## MoCrPt6 (P4/mmm)
DFT (r2SCAN) results
position of the reflectivity dip: 600 nm
reflectivity at the dip: 60 %

## Au2C2NbTi3 (P3m1, trigonal)
DFT (r2SCAN) results
position of the reflectivity dip: 570 nm
reflectivity at the dip: 46 %

## Hf4BiSbAs2 (P-6m2)
DFT (r2SCAN) results
position of the reflectivity dip: 540 nm
reflectivity at the dip: 43 %

## Ca2IrLa (Cmcm, orthorhombic)
r2SCAN+rVV10 results
position of the reflectivity dip: 480 nm
reflectivity at the dip: 42 %

## LaCuZnIn (F-43m)
DFT (r2SCAN) results
position of the reflectivity dip: 410 nm
reflectivity at the dip: 43 %

## Mg4NiCu3 (P4/mmm)
DFT (r2SCAN) results
position of the reflectivity dip: 740 nm
reflectivity at the dip: 67 %

## LaTiPO (P4/nmm)
DFT (r2SCAN) results
position of the reflectivity dip: 620 nm
reflectivity at the dip: 19 %

## Al2Cu2HfNi2Zr (P-4m2, tetragonal)
DFT (r2SCAN) results
position of the reflectivity dip: 500 nm
reflectivity at the dip: 37 %

## SrSnSb (Cmcm)
r2SCAN+rVV10 results
position of the reflectivity dip: 680 nm
reflectivity at the dip: 32 %

## Ag4Ca3Ge4 (Immm, orthorhombic)
DFT (r2SCAN) results
position of the reflectivity dip: 620 nm
reflectivity at the dip: 32 %

## Cu5Ga2Mg (P4/mmm, tetragonal)
DFT (r2SCAN) results
position of the reflectivity dip: 600 nm
reflectivity at the dip: 33 %

## CuPd2Sb (Fm-3m, cubic)
DFT (r2SCAN) results
position of the reflectivity dip: 650 nm
reflectivity at the dip: 39 %

## AsBaPt (I4_1md, tetragonal)
r2SCAN+rVV10 results
position of the reflectivity dip: 410 nm
reflectivity at the dip: 29 %

## AuGaSrZn2 (Imm2, orthorhombic)
DFT (r2SCAN) results
position of the reflectivity dip: 580 nm
reflectivity at the dip: 66 %

## Te3Y (Cmcm, orthorhombic)
r2SCAN+rVV10 results
position of the reflectivity dip: 480 nm
reflectivity at the dip: 28 %

## BiPd2O4 (I41/a)
DFT (r2SCAN) results
position of the reflectivity dip: 540 nm
reflectivity at the dip: 23 %

## CaLa4Zn5 (P4/mmm, tetragonal)
DFT (r2SCAN) results
position of the reflectivity dip: 630 nm
reflectivity at the dip: 60 %

## Cu2GaMg2 (Immm, orthorhombic)
DFT (r2SCAN) results
position of the reflectivity dip: 510 nm
reflectivity at the dip: 51 %

## Cs2AgPdF6 (Fm-3m)
DFT (r2SCAN) results
position of the reflectivity dip: 660 nm
reflectivity at the dip: 5 %

## BaBiF2Sr (I4mm, tetragonal)
r2SCAN+rVV10 results
position of the reflectivity dip: 480 nm
reflectivity at the dip: 7 %

## As3Pd6Sr2 (P-62m, hexagonal)
DFT (r2SCAN) results
position of the reflectivity dip: 510 nm
reflectivity at the dip: 50 %

## Pt4RhSc5 (P4/mmm, tetragonal)
DFT (r2SCAN) results
position of the reflectivity dip: 450 nm
reflectivity at the dip: 18 %

## AuGa2Sr2 (C2/m, monoclinic)
DFT (r2SCAN) results
position of the reflectivity dip: 390 nm
reflectivity at the dip: 28 %

## Ag2AuSbSe4 (I-4, tetragonal)
r2SCAN+rVV10 results
position of the reflectivity dip: 740 nm
reflectivity at the dip: 23 %

## As3NiSr2 (Fmmm, orthorhombic)
DFT (r2SCAN) results
position of the reflectivity dip: 400 nm
reflectivity at the dip: 33 %

## CN3Ti4 (Pm-3m, cubic)
DFT (r2SCAN) results
position of the reflectivity dip: 490 nm
reflectivity at the dip: 23 %

## Li3AmP2 (P-3m1)
DFT (r2SCAN) results
position of the reflectivity dip: 520 nm
reflectivity at the dip: 22 %

## Fe2IrW (P4/mmm, tetragonal)
DFT (r2SCAN) results
position of the reflectivity dip: 440 nm
reflectivity at the dip: 58 %

## BaPd3Si2 (P6/mmm, hexagonal)
DFT (r2SCAN) results
position of the reflectivity dip: 420 nm
reflectivity at the dip: 31 %

## BiRh3O6 (Cmmm)
DFT (r2SCAN) results
position of the reflectivity dip: 700 nm
reflectivity at the dip: 24 %

## Sc4MgCu5 (P4/mmm)
DFT (r2SCAN) results
position of the reflectivity dip: 430 nm
reflectivity at the dip: 34 %

## LaSb2Y (R-3m, rhombohedral)
r2SCAN+rVV10 results
position of the reflectivity dip: 480 nm
reflectivity at the dip: 37 %